Simulation summary

- (111)-oriented germanium in which every top surface atom carries one Cl atom, etch step (*Ge)3GeCl + NH3(g) → (*Ge)3Ge(NH2) + HCl(g) (NH3 replacing Cl), simulation cell of 1.25 nm²: r²SCAN+rVV10 (remark: its k-points omit Γ, so the gap may be too wide; other bonds change too) highest occupied energy level of the slab relative to vacuum after the reaction step and removal of any gaseous product -6.07 eV, lowest unoccupied eigenvalue of the reacted slab, referenced to the vacuum level, with no gas-phase products present -4.69 eV
- hydroxylated wurtzite ZnO(0001), with 5.6 bridging OH per nm², surface area of 1.08 nm² per cell: r²SCAN+rVV10 (remark: the polar slab has an unscreened field) slab VBM vs. vacuum -4.23 eV, conduction band edge position of the slab vs. vacuum -2.66 eV